Computed values

- SiFI adsorbed on Si-terminated ZrSi2(021) (axes c < a < b): rev-vdW-DF2 (remark: this method missed its lab check) formation energy w.r.t. HF(g) + SiH4(g) + HI(g) + H2(g) -2.89 eV
- clean Cu(111) surface, inhibitor layer of 1,2,4-triazole (bound by triazole → C2H2N3* + ½ H2), slab cell with a surface area of 1.48 nm²: rev-vdW-DF2//r2SCAN+rVV10 (remark: r2SCAN+rVV10 missed its lab check on layers' densities and losses) full-layer coverage, until sites run out or further molecules gain over 0.5 eV less than the first 4.7 molecules per nm²
- amorphous HfO2 surface bearing 6.7 OH groups per nm², reaction O-H* + SiMe3(NMe2) → O-SiMe3* + HNMe2 (SiMe3(NMe2) = (dimethylamino)trimethylsilane), slab cell with a surface area of 1.19 nm²: r2SCAN+rVV10 (remark: this method missed its lab check on barriers; one patch of a glass that a learned potential made) E_a from the adsorbed state 0.76 eV, transition-state energy referenced to the reactants at infinite separation -0.41 eV
- amorphous InGaZnO4 bearing 6.9 OH groups per square nanometer, Si atom (in Cl5Si2; bonded to 3 Cl and Si) of reacted Si2Cl6 (split into Cl5Si2 (on O) and Cl (on Ga)), adsorbate coverage of 0.86 per nm²: r2SCAN+rVV10 (remark: one small patch, and a learned potential made the glass; the surface is metastable, as it has a lower form; other products may be lower) smallest bond length d(Si–Cl) 2.03 Å, largest bonded Si–Cl distance 2.06 Å, internuclear distance of the silicon-silicon bond 2.36 Å, height z (z = 0 at the top heavy atom of the adsorbate-free surface) 2.6 Å
- alpha-quartz silica (space group P3221, no. 154), carbon-on-oxygen substitution, spin magnetic moments of 1 and 0 μB in charge states -1 and -2, respectively: HSE06 (remark: such values missed their lab check) relaxation energy in charge state -1, from the equilibrium geometry of charge state -2 1.74 eV, relaxation energy in charge state -2, from the equilibrium geometry of charge state -1 2.37 eV
- NiCl2* + SiCl3* -> NiCl* + SiCl4* on Ni/Si-terminated NiSi (111): RPBE//rev-vdW-DF2 (remark: this method puts whole depositions too far uphill) surface reaction energy ΔE, each adsorbate in its own cell 0.41 eV
- bare α-Al2O3 (0001) substrate, surface Al atom (bonded to 3 O, and to Cl of the adsorbate; 0.5 Å above the adsorbate-free surface's top heavy atom) beside intact adsorbed BCl3, adsorbate coverage of 0.73 per nm²: r2SCAN ΔSCF on r2SCAN+rVV10 geometries (remark: its lab check passed, but had no case like this; its calibration, in a metal, may not carry over; at best metastable, as a reacted form is lower; a bond of the surface opens) binding energy E_b of the aluminum 2p3/2 level with respect to the vacuum level of the surface without adsorbates (calibrated to one measured line) 79.60 eV
- bare Si(100) p(2×2) surface with tilted dimers, Si atom (bonded to 3 H and N; one of 3 alike) of intact adsorbed trisilylamine, adsorbate coverage of 0.85 per nm²: HSE06 ΔSCF on r2SCAN+rVV10 geometries (remark: not checked against measurements; at best metastable, as a reacted form is lower) ΔBE(Si 2p3/2) vs. Si bonded to 3 H and N in SiH3(NSi2H6)(g) -0.45 eV